First-principles data

BiSbTe3 (space group #8) by r2SCAN+rVV10 (remark: doubtful: it includes the strain energy of another functional's geometry) -> formation energy referenced to the R3m phases of Bi2Te3 and Sb2Te3 0.879 meV/atom